| formula | space group | system | theory | remark | result |
|---|---|---|---|---|---|
| V<sub>2</sub>N (divanadium nitride) | P-31m | Rh dopant on a N site (Rh<sub>N</sub>), energetically preferred site among the inequivalent ones | r²SCAN | - | net Bader charge of rhodium -1.61 e; Rh magnetic moment 0 μB; relaxation volume 13.8 Å³; shortest Rh-V interatomic distance 2.18 Å |
| Ru-Al compound Ru<sub>2</sub>Al<sub>3</sub> | I4/mmm | Rh dopant on an Al site (Rh<sub>Al</sub>), energetically preferred site among the inequivalent ones | r²SCAN | - | net Bader charge of rhodium -1.62 e; Rh magnetic moment 0 μB; relaxation volume 0.5 Å³; shortest Rh-Al interatomic distance 2.54 Å; shortest Rh-Ru interatomic distance 2.66 Å |
| an extra Rh atom in amorphous La2O3 | - | charge -1, mean over cells' lowest sites | r²SCAN | a learned potential made the glass | Q<sub>B</sub>(Rh) -0.43 e; net spin magnetization 0.0 μB |
| Rh atom dissolved interstitially in amorphous TiSi<sub>2</sub>O<sub>6</sub> | - | charge state 0, averaged over cells | r²SCAN | a learned potential made the glass | Bader charge of Rh at the migration saddle point 0.35 e; transition-state total magnetic moment for migration 1 μB; nearest-neighbour distance of Rh at the migration saddle point 2.03 Å; strain energy of the glass at the transition state of migration 1.09 eV |
| W (tungsten) | Im-3m | vacancy-mediated Rh diffusion, occupying the W lattice site, associated with a missing W atom | r²SCAN | - | Bader charge of Rh in the lowest-energy configuration -0.82 e; magnetic moment of Rh in the lowest-energy state 0 μB; defect-induced volume change upon relaxation, lowest-energy state -7.2 Å³; d<sub>min</sub>(Rh-W) in the lowest-energy configuration 2.74 Å |